Calculated properties

formula & space group & system & theory & remark & formation enthalpy [eV] \\
\hline
NbWMo$_2$Si$_8$ & I4/mmm, No. 139 & neutral Si-on-Mo antisite defect, 24-atom cell, from the pure elements & PBEsol & - & 4.6 \\
KIrS$_2$ & R-3m, No. 166 & neutral S self-interstitial, 28-atom cell, from the pure elements & r2SCAN & - & 1.9 \\
Ge$_2$Si$_3$C$_3$ & Amm2, No. 38 & neutral vacant Si site (3-fold site), 32-atom cell, from the pure elements & PBEsol & doubtful & -0.6 \\
CaPt2B2C & I4/mmm & neutral Pt interstitial, 30-atom cell, from the pure elements & PET-OMat-S (machine-learned potential) & - & 2.8 \\
Zr$_2$Pd$_3$Te$_{10}$ & P-1, No. 2 & neutral vacant Te site (site 1 of 5), 30-atom cell, from the pure elements & HSE06+D3(BJ) & doubtful: it includes the strain energy of another functional's geometry & 1.6 \\
In2AlN2As & P3m1 & neutral In vacancy (4-fold site), 24-atom cell, from the pure elements & PBEsol & - & 4.9 \\
FeCo$_4$Ga$_3$ & R-3m, No. 166 & neutral vacant Co site (14-fold site), 32-atom cell, from the pure elements & r2SCAN & doubtful & 0.5 \\
Mg$_3$Sc$_3$Rh$_2$ & P-62m, No. 189 & neutral vacant Sc site, 24-atom cell, from the pure elements & r2SCAN+SOC & doubtful: it includes the strain energy of another functional's geometry & 2.9 \\
ScPt$_5$P & P4/mmm, No. 123 & neutral Sc-on-Pt antisite defect (11-fold site), 28-atom cell, from the pure elements & PET-MAD-S 1.6 (machine-learned potential) & - & -1.3 \\
Ca$_3$CoIn$_3$Sn$_2$ & P-62m, No. 189 & neutral vacant Ca site, 27-atom cell, from the pure elements & HSE06 & doubtful: it includes the strain energy of another functional's geometry & 1.6 \\
Ir$_3$Rh & P4/mmm, No. 123 & neutral vacant Ir site (next to 12 Ir), 32-atom cell, Ir-rich & r2SCAN+SOC & - & 1.6 \\
In$_7$P$_3$As$_4$ & Imm2, No. 44 & neutral As self-interstitial, 28-atom cell, from the pure elements & r2SCAN+rVV10 & - & 2.8 \\